First-principles data

crystal & theory & interfacial spacing d [angstrom] \\
\hline
FeSi-structured CoSi(001)–Ta(110) interface & r2SCAN+rVV10 & 1.94 \\
β-NaFeO2-structured LiGaO$_{2}$(100)–W(110) interface & r2SCAN+rVV10 & 2.03 \\
berlinite-structured GaPO$_{4}$(01−12)–Pt(001) interface & r2SCAN+rVV10 & 1.78 \\
TiO$_{2}$(001) (brookite type)–Ni(111) interface & r2SCAN+rVV10 & 1.80 \\
zircon-structured HfSiO$_{4}$(101)–Zn(0001) interface & r2SCAN+rVV10 & 2.41 \\
Pd(111) on CaZrO3(001) (orthorhombic perovskite structure) & r2SCAN+rVV10 & 1.91 \\
monoclinic tungsten trioxide-structured WO$_{3}$(010)–Rh(111) interface & r2SCAN+rVV10 & 1.86 \\
B-type pentoxide-structured Ta$_{2}$O$_{5}$(110)–Au(111) interface & r2SCAN+rVV10 & 2.33 \\
rutile-structured MgF$_{2}$(101)–Cu(001) interface & r2SCAN+rVV10 & 2.21 \\
rutile-structured MgF$_{2}$(110)–Pt$_{3}$Sn(111) interface & r2SCAN+rVV10 & 2.39 \\
ZrO$_{2}$(111) (baddeleyite type)–RuAl(110) interface & r2SCAN+rVV10 & 2.00 \\
Ti-terminated 211 MAX-structured Ti$_{2}$SnC(0001)–Sr(111) interface & r2SCAN+rVV10 & 3.05 \\
Nb-terminated 211 MAX-structured Nb$_{2}$AlC(0001)–CuPd(110) interface & r2SCAN+rVV10 & 2.24 \\
B-type pentoxide-structured Ta$_{2}$O$_{5}$(100)–W(110) interface & r2SCAN+rVV10 & 1.62 \\
lithiophosphate-structured Li$_{3}$PO$_{4}$(110)–Os(0001) interface & r2SCAN+rVV10 & 2.30 \\
fluorite-structured CaF$_{2}$(110)–Ca(001) interface & r2SCAN+rVV10 & 2.02 \\
Ir(111) on Li2O(111) (antifluorite structure) & r2SCAN+rVV10 & 2.50 \\
Al$_{2}$O$_{3}$(100) (β-gallia type)–CuZn(110) interface & r2SCAN+rVV10 & 2.89 \\
CuAl2-structured Ni$_{2}$B(101)–Al$_{3}$Sc(111) interface & r2SCAN+rVV10 & 1.62 \\
SiO$_{2}$(100) (rutile type)–Mo(110) interface & r2SCAN+rVV10 & 1.88 \\
Au(111) on CaF2(111) (fluorite structure) & r2SCAN+rVV10 & 2.73 \\
Pd(111) on BaF2(111) (fluorite structure) & r2SCAN+rVV10 & 2.35 \\
La-terminated X1 oxyorthosilicate-structured La$_{2}$SiO$_{5}$(010)–Rh(111) interface & r2SCAN+rVV10 & 2.19 \\
Mg-terminated aluminium diboride-structured MgB$_{2}$(0001)–Ta(110) interface & r2SCAN+rVV10 & 2.62 \\